DFT results

Q: What does hybrid DFT (HSE06) give for CdBeSi2N4 in I-4?
A: The K$_{HSE06}$ is 207 GPa, the modulus of rigidity from HSE06 is 120 GPa and the modulus of elasticity (HSE06) is 302 GPa.

Task: estimate the hybrid DFT (HSE06) result for RhSmSn in P$\bar{6}$2m.
Answer: K$_{HSE06}$ 112 GPa, modulus of rigidity from HSE06 34 GPa and modulus of elasticity (HSE06) 93 GPa

Task: estimate the hybrid DFT (HSE06) result for half-Heusler LiCdAs in F-43m.
Answer: K$_{HSE06}$ 52.4 GPa, modulus of rigidity from HSE06 34 GPa and modulus of elasticity (HSE06) 85 GPa

Task: estimate the hybrid DFT (HSE06) result for Ba$_{3}$P$_{6}$Si$_{4}$ in P2$_{1}$/m.
Answer: K$_{HSE06}$ 55 GPa, modulus of rigidity from HSE06 34 GPa and modulus of elasticity (HSE06) 85 GPa